{"formula": "ZrSbSe", "sg": "Immm", "case": "(1 0 0) facet, t_film = 5.6 Å", "xc": "PET-OMAD-S (machine-learned potential)", "surface formation energy [J/m²]": 1.02}
{"formula": "K2CdN12", "sg": "C2/m", "case": "neutral oxygen at an interstitial site, periodic cell with 45 atoms", "xc": "DD-RSH-CAM", "remark": "doubtful", "computed largest Eg near the Fermi energy [eV]": 5.095}
{"formula": "Ba4Ir2O9", "sg": "P-3m1", "xc": "HSE06", "DOS within ~0.4 eV of EF [states/eV per atom]": 0.167, "degree of spin polarisation around EF [%]": -100, "maximum atom-resolved spin moment [μB]": 0.989}
{"formula": "TaNbCN", "sg": "R-3m", "case": "substitutional tungsten impurity at the niobium site, sublattice concentration 1/8", "xc": "PET-MAD-S 1.6 (machine-learned potential)", "substitution energy [eV]": 2.08}